DFT results

| formula | space group | system | theory | result |
|---|---|---|---|---|
| SrCdSi | I-4m2 | on the lattice of SrAgSi | LDA | density of states N(E) averaged over approximately E_F ± 0.2 eV 0.506 states/eV per atom |
| Hf3RuZn2 | P4/mmm | - | r2SCAN | density of states N(E) averaged over approximately E_F ± 0.2 eV 0.289 states/eV per atom; Drude plasma energy ħω_p averaged over directions 2.180 eV; basal-plane Drude plasma energy ħω_p 1.995 eV; unscreened plasma frequency along c 2.510 eV; orientationally averaged ρλ figure of merit 44.01 10⁻¹⁶ Ω m²; product of resistivity and electron mean free path in the ab plane 54.40 10⁻¹⁶ Ω m² |
| Ti2W5 | R-3m | - | r2SCAN | density of states N(E) averaged over approximately E_F ± 0.2 eV 0.795 states/eV per atom |
| Sn8GeSi | I-4, No. 82 | - | LDA | density of states N(E) averaged over approximately E_F ± 0.2 eV 0.013 states/eV per atom |
| HfIrCuAl | F-43m | - | r2SCAN | density of states N(E) averaged over approximately E_F ± 0.2 eV 0.567 states/eV per atom; average Fermi velocity 4.399 10⁵ m/s; Drude plasma energy ħω_p averaged over directions 4.605 eV; orientationally averaged ρλ figure of merit 11.26 10⁻¹⁶ Ω m² |
| TiAg | Pmma, No. 51 | +2.4% biaxial strain in (010), no Poisson relaxation | LAK | density of states N(E) averaged over approximately E_F ± 0.2 eV 0.715 states/eV per atom; average Fermi velocity 3.983 10⁵ m/s; spin polarisation near the Fermi level 0.18 %; largest atomic spin magnetic moment 1.060 μ_B |
| lutetium monotelluride | P-6m2, No. 187 | - | LDA | density of states N(E) averaged over approximately E_F ± 0.2 eV 0.986 states/eV per atom; average Fermi velocity 3.778 10⁵ m/s |
| Au3Ag2 | C2/m, No. 12 | under biaxial strain of +1.2% in the (001) plane | PBEsol | density of states N(E) averaged over approximately E_F ± 0.2 eV 0.261 states/eV per atom; strain energy 1.708 meV per atom; half-trace of the in-plane stress tensor (compression negative) 1.428 GPa |
| L12 Ag3Mg | Pm-3m, No. 221 | - | r2SCAN | density of states N(E) averaged over approximately E_F ± 0.2 eV 0.276 states/eV per atom |
| Au4Zn3 | I4/mmm, No. 139 | - | r2SCAN | density of states N(E) averaged over approximately E_F ± 0.2 eV 0.279 states/eV per atom |
| SrRuP | P4/nmm, No. 129 | under biaxial strain of -2.4% in the (001) plane | AM05 | density of states N(E) averaged over approximately E_F ± 0.2 eV 0.529 states/eV per atom |
| Pb2CdSnTe4 | P4mm | -2.4% biaxial strain in the (110) plane | LDA | density of states N(E) averaged over approximately E_F ± 0.2 eV 0.132 states/eV per atom |